cadmium chloride (R-3m, no. 166), sheet, N = 3 layers by DFT-LDA -> conduction band minimum below the vacuum level 4.72 eV